Computed values

AsAu4Ba4Bi2P (space group P-6m2) | r²SCAN | ρ: 8.575 g/cc | mean nearest-neighbour distance: 2.992 Å | lattice parameter along the a axis: 4.747 Å | unit-cell edge length c: 18.47 Å | average distance from the Ba site to its first coordination shell: 3.628 Å
NbSi6C3Ge4 (space group R3m) | r²SCAN | ρ: 4.201 g/cc | mean nearest-neighbour distance: 2.099 Å | lattice parameter along the a axis: 3.554 Å | unit-cell edge length c: 63.74 Å | ⟨dNN⟩ (Nb site, 3-fold coordination): 2.146 Å
C15 ZrCr2 (space group Fd-3m) | r²SCAN | ρ: 7.268 g/cc | mean nearest-neighbour distance: 2.652 Å | lattice parameter along the a axis: 7.093 Å | ⟨dNN⟩ (Cr site, 6-fold coordination): 2.508 Å; vs lab value: a = 7.193 Å (MgCu2 type); ZrCr2 (phase not stated): density = 6.8 g/cm³
AgAlLiScSe4 (space group Aem2) | HSE06 | ρ: 4.071 g/cc | mean nearest-neighbour distance: 2.441 Å | lattice parameter along the a axis: 8.452 Å | lattice parameter b: 8.171 Å | unit-cell edge length c: 11.87 Å
BaCdGa2Zn (space group I-4m2) | r²SCAN | ρ: 6.395 g/cc | mean nearest-neighbour distance: 2.840 Å | lattice parameter along the a axis: 4.603 Å | unit-cell edge length c: 11.14 Å
LuAl2Ga6 (space group P6/mmm) | r²SCAN | ρ: 6.739 g/cc | mean nearest-neighbour distance: 2.673 Å | lattice parameter along the a axis: 7.837 Å | unit-cell edge length c: 2.999 Å | ⟨dNN⟩ (Lu site, 14-fold coordination): 3.047 Å
InGa2 (space group I4/mmm) | r²SCAN | ρ: 6.791 g/cc | mean nearest-neighbour distance: 2.951 Å
Ga5LaPt (space group P4/mmm) | r²SCAN | ρ: 8.193 g/cc | mean nearest-neighbour distance: 2.741 Å | lattice parameter along the a axis: 4.438 Å | unit-cell edge length c: 7.024 Å | ⟨dNN⟩ (Pt site, 8-fold coordination): 2.600 Å
BrCN (space group I4mm) | r2SCAN+D3(BJ) | ρ: 2.247 g/cc | mean nearest-neighbour distance: 1.365 Å | unit-cell edge length c: 5.721 Å | average distance from the Br site to its first coordination shell: 1.780 Å; vs lab value: BrCN (Pmmn): density = 2.01 g/cm³ (291 K)
Bi2MgSn2 (space group Cmc2_1) | PBEsol | ρ: 8.074 g/cc | mean nearest-neighbour distance: 3.066 Å | lattice parameter along the a axis: 5.549 Å | lattice parameter b: 16.49 Å | unit-cell edge length c: 6.110 Å | average distance from the Bi site to its first coordination shell: 3.197 Å
C3Si2W (space group Cmc2_1) | r²SCAN | ρ: 6.973 g/cc | mean nearest-neighbour distance: 1.882 Å | lattice parameter along the a axis: 3.151 Å | lattice parameter b: 17.54 Å | unit-cell edge length c: 4.756 Å | ⟨dNN⟩ (W site, 4-fold coordination): 2.131 Å
Co5MoRuTa (space group P4/mmm) | r²SCAN | ρ: 11.68 g/cc | mean nearest-neighbour distance: 2.511 Å | lattice parameter along the a axis: 3.624 Å | unit-cell edge length c: 7.279 Å | ⟨dNN⟩ (Ru site, 12-fold coordination): 2.618 Å